Calculated properties

1. Cu2ZnSiS4 (Pmn2_1), -0.75% equibiaxial strain in (001): DD-RSH-CAM calculated bandgap energy 3.35 eV [measured: unstrained Cu2ZnSiS4 (orthorhombic, wurtzite-derived, Pmn21): band gap = 3.04 eV]
2. TaSeS (P2/m), at the lattice parameters of PtSeS: rVV10 calculated bandgap energy 0.00 eV [measured: unstrained TaSeS (phase not stated): band gap = 0 eV (a metal, no gap)]
3. LiNiBr4 (I-4): HSE06 calculated bandgap energy 2.19 eV
4. Cs2HgI (Cmcm), at the lattice parameters of Cs2HgBr: PBEsol calculated bandgap energy 0.00 eV
5. AgBS2 (C2/c), -3% equibiaxial strain in (001): rVV10 calculated bandgap energy 1.45 eV
6. TiPt2S3Se3 (Cm): LDA calculated bandgap energy 0.44 eV
7. Hf2SnSSe5 (P3m1), +1.6% strain applied along the [11-20] axis: rVV10 calculated bandgap energy 0.35 eV
8. InAl3N4 (P3m1), +1.6% equibiaxial strain in (0001): r2SCAN calculated bandgap energy 1.93 eV